First-principles data

Within r2SCAN+rVV10, the etch step (*O)SiF3 + HF(g) → *OH + SiF4(g) (HF breaking the last Si-O back bond, with a neighbouring group of the surface as the proton's relay; once the site has reacted with 2 HF) on a-SiO₂ (1.4 free OH nm⁻²) (Si site with initial Si-F bond lengths of 1.56, 1.57 and 1.58 Å and Si-O of 1.59 Å, cleavage of the 1.59 Å bond, 1.45 nm² surface cell) (remark: one patch of a glass that a learned potential made; one site of one small amorphous model; the saddle covers only a later part of the step; the surface is metastable, as it has a lower form) is found to have a zero-point correction to the activation barrier (from the adsorbed state) of -0.06 eV and a zero-point correction to the transition-state energy (relative to the separated reactants) of 0.01 eV.